Task: estimate the DFT-PBE result for rock-salt indium(III) nitride in Fm-3m, no. 225.
Answer: longitudinal speed of sound in a polycrystal 5.909 km/s, transverse speed of sound in a polycrystal 3.408 km/s and elastic Debye temperature 478.5 K
In the lab, InN (wurtzite, P63mc) shows a Debye temperature of 660 K (calorimetric, calorimetry).

Task: estimate the DFT-PBEsol result for LiLaMo2O8 in I-4 (remark: doubtful).
Answer: hole mass (harmonic mean over directions) 2.139 m_e

Task: estimate the DFT-PBEsol result for LiTiV2O6 in Cm, no. 8.
Answer: largest spin moment on one atom 1.137 μB

Q: What does PET-OMat-S (machine-learned potential) give for Mo2N (dimolybdenum nitride) in R-3m, no. 166 (-2.25% biaxial strain in the (0001) plane, other dimensions held)?
A: The energy relative to the unstrained cell is 24.73 meV/atom and the mean in-plane stress, positive in tension is -15.31 GPa.

Q: What does DFT-r2SCAN give for a 2D sheet of TiSnSSe3 (remark: without LO-TO splitting)?
A: The top optical phonon is 335 cm⁻¹.

Q: What does DFT-PBEsol give for TiSiO4 (titanium orthosilicate) in C2, no. 5 (+4.5% uniaxial strain along [001])?
A: The energy relative to the unstrained cell is 7.822 meV/atom and the uniaxial stress, positive in tension is 4.098 GPa.

Q: What does DFT-PBE give for AlSc2N3 in P-3m1?
A: The volume is 10.5 Å³ per atom.

Q: What does DFT-PBEsol give for YInGeSiO7 in P1 (+2% biaxial strain in the (001) plane)?
A: The mean electron mass is 0.39 electron masses.